DFT results

| Compound | Case | Method | Remark | Total number of ruptured back bonds in the cell |
|---|---|---|---|---|
| restructured clean m-ZrO<sub>2</sub>(001) after substituting 2 F for each of 11.2 O atoms per nm² | 1.07 nm² cell | r2SCAN+rVV10 | a rebuilt layer, which a real surface needn't reach | 12 |